Relaxed structures from a DFT study of MoO2Cl2 adsorbed on fluorinated monoclinic ZrO2(001), with 7.5 bridging F per nm²

They can include metastable forms and reference structures, such as a clean host or a free molecule. Learned potentials proposed many of the starting structures, and made any amorphous part.

A slab (Cl2F16MoO58Zr32), relaxed in r2SCAN+rVV10 with the first 28 atoms held:
109
Lattice="10.2553 0 0 0 10.4642 0 0 0 31" pbc="T T F"
F 4.083 1.177 5
F 9.21 1.177 5.001
F 4.082 6.41 5.001
F 9.21 6.41 5
O 4.286 3.775 5.25
O 9.414 3.775 5.249
O 4.287 9.007 5.25
O 9.413 9.007 5.25
F 1.43 0.992 5.605
F 6.557 0.99 5.606
F 1.429 6.222 5.605
F 6.558 6.223 5.606
Zr 3.063 4.962 6.159
Zr 8.192 4.962 6.159
Zr 3.063 10.194 6.159
Zr 8.191 10.194 6.16
Zr 0.015 2.413 6.381
Zr 5.142 2.413 6.381
Zr 0.015 7.645 6.381
Zr 5.143 7.645 6.382
O 1.687 3.578 6.772
O 6.816 3.578 6.772
O 1.687 8.81 6.772
O 6.815 8.811 6.773
O 3.662 1.249 7.48
O 8.789 1.249 7.48
O 3.662 6.481 7.479
O 8.79 6.48 7.48
O 4.073 3.918 7.788
O 9.199 3.918 7.791
O 4.071 9.152 7.803
O 9.2 9.15 7.8
O 0.893 1.599 8.277
O 6.018 1.598 8.284
O 0.892 6.835 8.274
O 6.023 6.832 8.274
Zr 2.496 2.799 8.698
Zr 7.621 2.801 8.698
Zr 2.488 8.037 8.707
Zr 7.618 8.038 8.709
Zr 4.774 0.224 9.146
Zr 9.904 0.225 9.137
Zr 4.767 5.461 9.123
Zr 9.886 5.463 9.127
O 1.284 4.245 9.482
O 6.407 4.239 9.492
O 1.302 9.488 9.498
O 6.421 9.477 9.508
O 3.198 1.333 10.099
O 8.325 1.331 10.093
O 3.197 6.564 10.08
O 8.322 6.57 10.088
O 3.65 3.879 10.368
O 8.768 3.884 10.375
O 3.659 9.118 10.412
O 8.791 9.121 10.401
O 0.438 0.965 10.989
O 5.557 0.959 11.009
O 0.435 6.21 10.965
O 5.562 6.207 10.973
Zr 2.095 5.01 11.307
Zr 7.207 4.986 11.338
Zr 2.101 10.228 11.371
Zr 7.234 10.222 11.377
Zr 4.339 2.415 11.767
Zr 9.436 2.395 11.757
Zr 4.377 7.657 11.782
Zr 9.489 7.658 11.774
O 0.812 3.622 12.161
O 5.943 3.609 12.187
O 0.901 8.788 12.155
O 6.005 8.817 12.188
O 2.752 1.318 12.729
O 7.869 1.309 12.707
O 2.791 6.537 12.677
O 7.904 6.534 12.686
O 3.176 3.989 12.937
O 8.311 3.97 12.969
O 3.25 9.219 13.046
O 8.366 9.223 13.022
O 5.085 1.679 13.734
O 10.218 1.689 13.656
O 0.037 6.842 13.68
O 5.167 6.862 13.706
Zr 1.63 2.842 13.962
Zr 6.823 2.789 14.087
Zr 1.717 7.977 14.06
Zr 6.877 8.012 14.082
Zr 3.801 5.472 14.309
Zr 8.905 5.48 14.314
Zr 3.849 0.246 14.412
Zr 8.925 0.291 14.464
F 0.282 9.355 14.731
F 0.331 4.267 14.822
F 5.438 9.409 14.797
F 5.445 4.244 14.861
O 2.239 1.312 15.206
O 7.544 1.401 15.242
O 2.566 6.615 15.236
O 7.695 6.649 15.247
F 2.805 3.887 15.39
F 7.939 3.989 15.451
F 2.644 9.236 15.51
F 7.885 9.234 15.497
O 4.109 0.594 16.574
Cl 10.199 0.967 16.833
Mo 2.447 0.871 17.123
O 2.54 2.262 18.023
Cl 2.114 9.677 18.613
